Calculated properties

| crystal | symmetry | case | method | total net spin on hafnium atoms [electrons] | total net spin on nitrogen atoms [electrons] | total net spin on oxygen atoms [electrons] |
|---|---|---|---|---|---|---|
| monoclinic HfO2 | P21/c | interstitial N next to interstitial N, charge -1, spin 1/2, about Ci symmetry | PBEsol on HSE06 geometries | 0.22 | 0.65 | 0.13 |